DFT results

cubic ReTi (space group Pm-3m, No. 221) by r2SCAN meta-GGA -> free-carrier plasma energy without interband screening 7.77 eV, energy of the lowest plasmon mode 13.69 eV, solar energy absorption of an opaque layer 36 %, visible light transmittance of a 10 nm film 28 %, average imaginary part of the interband relative permittivity (800–2500 nm) 25
YZnIn (space group P-6m2) by r2SCAN meta-GGA -> ε′(633 nm) 0.14, Im(ε) at 633 nm 12
tetragonal CuIrY₂ (space group P4/mmm, No. 123) by r2SCAN meta-GGA -> C_abs/V of a small sphere in water (400–700 nm) 22 μm²/μm³, C_abs/V of a small sphere in water (700–1350 nm) 7.7 μm²/μm³
LaPt2Al5 (space group Immm) by r2SCAN meta-GGA -> Fermi-level density of states 0.26 per eV per atom
Nd3Os2O10 (space group C2/m) by r2SCAN meta-GGA (remark: 4f levels left out) -> calculated electronic band gap Eg with SOC included 0.00 eV
BaBi2F12 (space group P-1) by GW (G0W0 from r2SCAN) -> calculated VBM–CBM gap 6.5 eV
monoclinic GaPdSr₄ (space group C2/c, No. 15) by r2SCAN meta-GGA -> logarithmic derivative of the magnetic moment with respect to volume -0.67, bulk modulus 22.1 GPa
monoclinic PbTl₂I₄ (space group C2/m, No. 12) by r2SCAN+rVV10 -> hole effective mass at 4° from the normal to the ab plane 0.34 m₀, hole eff. mass (b direction) 0.38 m₀, hole effective mass at 4° from the a axis 1.0 m₀
NaCl-type MgSe by r2SCAN meta-GGA -> mean Bader charge on magnesium atoms 1.69 e, mean Bader charge on selenium atoms -1.69 e
triclinic C₈H₁₁NO₇ (space group P-1, No. 2) by r2SCAN+rVV10 -> elastic stiffness C45 1.0 GPa, elastic stiffness C46 -0.2 GPa, elastic stiffness C56 0.6 GPa
monoclinic Al₉Pd₃Ca₂ (space group C2/c, No. 15) by r2SCAN meta-GGA -> n(Pd 4d) per atom summed over filled states 9.3, occupied Pd 4d band center relative to the Fermi level -4.37 eV, n(Al 3p) per atom summed over filled states 2.3, occupied Al 3p band center relative to the Fermi level -3.46 eV
monoclinic GdSeO₄Cl (space group C2/m, No. 12) by r2SCAN meta-GGA -> c-axis hole mass mh,c 0.54 m₀
trigonal Cu₂ScLaSi₂ (space group P-3m1, No. 164) by r2SCAN meta-GGA -> plasma energy 2.78 eV, RMS Fermi velocity 3.98 ×10⁵ m/s, resistivity–mean free path product (ρλ) 27.6 ×10⁻¹⁶ Ω m², lowest Drude plasma frequency 1.92 eV, ωp,max 3.13 eV, ρλ product along the best axis 23.1 ×10⁻¹⁶ Ω m²
hexagonal GaPt₂Sc (space group P6₃/mmc, No. 194) by r2SCAN meta-GGA -> ε′(633 nm) 3.0, Im(ε) at 633 nm 14
TiCoNi2 (space group P4/mmm) by r2SCAN meta-GGA -> average volume per atom 11 Å³ per atom
monoclinic C₁₄H₁₀Cl₂Cu₂N₄ (space group P2₁/c, No. 14) by r2SCAN+rVV10 -> B/G 2.95, longitudinal acoustic velocity 3.36 km/s, vt 1.62 km/s, average speed of sound 1.82 km/s, θ_Debye 247 K, κL,min 0.76 W m-1 K-1